{"formula": "Ag3PS4", "sg": "Pmn21", "case": "Ta incorporated on the Ag sublattice (Ta(Ag)) (site 1 of 2), site fraction 1/12", "xc": "r2SCAN+rVV10", "remark": "doubtful: it includes the strain energy of another functional's geometry", "substitutional energy [eV]": 0.63}